Computed values

ωB97M-V//ωB97X-D3(BJ) run on gaseous Ir(hfac)(cod), name: (1,5-cyclooctadiene)(hexafluoroacetylacetonato)iridium finished: E(cation//cation) − E(cation//neutral) = -0.16 eV, anion relaxation energy (E_relaxed − E_neutral geometry) = -0.37 eV
ωB97M-V//ωB97X-D3(BJ) run on gaseous GeMe2(tBu), name: (tert-butyl)dimethylgermanium finished: E(cation//cation) − E(cation//neutral) = -0.94 eV, anion relaxation energy (E_relaxed − E_neutral geometry) = -0.64 eV
ωB97M-V//ωB97X-D3(BJ) run on gaseous ZrF2Cl, name: chlorodifluorozirconium finished: E(cation//cation) − E(cation//neutral) = -0.26 eV, anion relaxation energy (E_relaxed − E_neutral geometry) = -0.06 eV
ωB97M-V//ωB97X-D3(BJ) run on gaseous C2HCl3, name: trichloroethylene finished: E(cation//cation) − E(cation//neutral) = -0.28 eV
ωB97M-V//ωB97X-D3(BJ) run on gaseous IrCp(CO), name: carbonyl(cyclopentadienyl)iridium (remark: a ground state's spin is unsure) finished: E(cation//cation) − E(cation//neutral) = -0.32 eV, anion relaxation energy (E_relaxed − E_neutral geometry) = -0.22 eV
ωB97M-V//ωB97X-D3(BJ) run on gaseous GeHF2, name: difluorogermyl radical finished: E(cation//cation) − E(cation//neutral) = -1.25 eV, anion relaxation energy (E_relaxed − E_neutral geometry) = -0.67 eV
ωB97M-V//ωB97X-D3(BJ) run on gaseous SO2Br, name: bromodioxosulfur finished: ΔE_relax (cation, neutral geometry → rearranged cation geometry) = -1.14 eV, anion relaxation energy (E_relaxed − E_neutral geometry) = -0.82 eV
ωB97M-V//ωB97X-D3(BJ) run on gaseous Te(NH2)2, name: diamidotellurium finished: E(cation//cation) − E(cation//neutral) = -0.52 eV
ωB97M-V//ωB97X-D3(BJ) run on gaseous VO(OH), name: hydroxooxovanadium finished: E(cation//cation) − E(cation//neutral) = -0.69 eV, anion relaxation energy (E_relaxed − E_neutral geometry) = -0.16 eV
ωB97M-V//ωB97X-D3(BJ) run on gaseous GaCp, name: (cyclopentadienyl)gallium finished: E(cation//cation) − E(cation//neutral) = -0.56 eV
ωB97M-V//ωB97X-D3(BJ) run on gaseous Sb(SH)2, name: bis(sulfanyl)antimony finished: E(cation//cation) − E(cation//neutral) = -0.19 eV, anion relaxation energy (E_relaxed − E_neutral geometry) = -0.62 eV
ωB97M-V//ωB97X-D3(BJ) run on gaseous SiF2ClBr, name: bromochlorodifluorosilane finished: E(cation//cation) − E(cation//neutral) = -0.47 eV
ωB97M-V//ωB97X-D3(BJ) run on gaseous Zn(NEtMe), name: (ethylmethylamido)zinc (remark: the ion is at best metastable) finished: E(cation//cation) − E(cation//neutral) = -0.21 eV
ωB97M-V//ωB97X-D3(BJ) run on gaseous Rh(dmae), name: (2-dimethylaminoethoxo)rhodium (remark: a ground state's spin is unsure; spin-contaminated) finished: E(cation//cation) − E(cation//neutral) = -0.26 eV
ωB97M-V//ωB97X-D3(BJ) run on gaseous Rh(N2), name: (dinitrogen)rhodium finished: E(cation//cation) − E(cation//neutral) = -0.16 eV
ωB97M-V//ωB97X-D3(BJ) run on gaseous SiH2(iPr), name: dihydrido(isopropyl)silicon finished: E(cation//cation) − E(cation//neutral) = -1.07 eV, anion relaxation energy (E_relaxed − E_neutral geometry) = -0.50 eV
ωB97M-V//ωB97X-D3(BJ) run on gaseous Co(CO)2(NO)(NH3), name: amminedicarbonyl(nitrosyl)cobalt (remark: spin-contaminated) finished: E(cation//cation) − E(cation//neutral) = -0.56 eV
ωB97M-V//ωB97X-D3(BJ) run on gaseous GeCl3(NC4H8), name: trichloro(pyrrolidino)germane finished: E(cation//cation) − E(cation//neutral) = -0.84 eV
ωB97M-V//ωB97X-D3(BJ) run on gaseous Al(C5Me5), name: (pentamethylcyclopentadienyl)aluminium finished: E(cation//cation) − E(cation//neutral) = -0.34 eV
ωB97M-V//ωB97X-D3(BJ) run on gaseous AsMe2(NHMe), name: dimethyl(methylamino)arsine finished: E(cation//cation) − E(cation//neutral) = -1.01 eV
ωB97M-V//ωB97X-D3(BJ) run on gaseous BH(AsH3), name: (arsine)hydridoboron (remark: a ground state's spin is unsure; a species has a lower, rearranged form; the neutral has a lower form) finished: ΔE_relax (cation, neutral geometry → rearranged cation geometry) = -0.91 eV, E(anion, rearranged minimum) − E(anion, neutral geometry) = -3.61 eV
ωB97M-V//ωB97X-D3(BJ) run on gaseous GaH2(PH3), name: dihydrido(phosphine)gallium finished: E(cation//cation) − E(cation//neutral) = -0.85 eV, anion relaxation energy (E_relaxed − E_neutral geometry) = -0.47 eV
ωB97M-V//ωB97X-D3(BJ) run on gaseous Hf(OMe)4(PH3), name: tetramethoxo(phosphine)hafnium finished: ΔE_relax (cation, neutral geometry → rearranged cation geometry) = -1.76 eV
ωB97M-V//ωB97X-D3(BJ) run on gaseous MoCl5(OMe2), name: pentachloro(dimethyl ether)molybdenum finished: E(cation//cation) − E(cation//neutral) = -0.20 eV, anion relaxation energy (E_relaxed − E_neutral geometry) = -0.32 eV
ωB97M-V//ωB97X-D3(BJ) run on gaseous Te(SiMe3)F, name: fluoro(trimethylsilyl)tellurium finished: E(cation//cation) − E(cation//neutral) = -0.26 eV, E(anion, rearranged minimum) − E(anion, neutral geometry) = -1.38 eV
ωB97M-V//ωB97X-D3(BJ) run on gaseous CuCp(PMe3), name: (cyclopentadienyl)(trimethylphosphine)copper finished: E(cation//cation) − E(cation//neutral) = -0.18 eV
ωB97M-V//ωB97X-D3(BJ) run on gaseous Cu(thd), name: (2,2,6,6-tetramethyl-3,5-heptanedionato)copper finished: E(cation//cation) − E(cation//neutral) = -0.38 eV, anion relaxation energy (E_relaxed − E_neutral geometry) = -0.29 eV
ωB97M-V//ωB97X-D3(BJ) run on gaseous Se(OEt)2, name: diethoxoselenium finished: E(cation//cation) − E(cation//neutral) = -0.47 eV
ωB97M-V//ωB97X-D3(BJ) run on gaseous TiF3(OH), name: trifluoro(hydroxo)titanium finished: E(cation//cation) − E(cation//neutral) = -1.03 eV, anion relaxation energy (E_relaxed − E_neutral geometry) = -0.97 eV
ωB97M-V//ωB97X-D3(BJ) run on gaseous SiBrI, name: bromoiodosilylene finished: E(cation//cation) − E(cation//neutral) = -0.34 eV, anion relaxation energy (E_relaxed − E_neutral geometry) = -0.27 eV
ωB97M-V//ωB97X-D3(BJ) run on gaseous CHFClBr, name: bromochlorofluoromethane finished: E(cation//cation) − E(cation//neutral) = -0.39 eV
ωB97M-V//ωB97X-D3(BJ) run on gaseous Zr(CH2Ph)Cl3, name: (benzyl)trichlorozirconium finished: ΔE_relax (cation, neutral geometry → rearranged cation geometry) = -1.00 eV, E(anion, rearranged minimum) − E(anion, neutral geometry) = -0.50 eV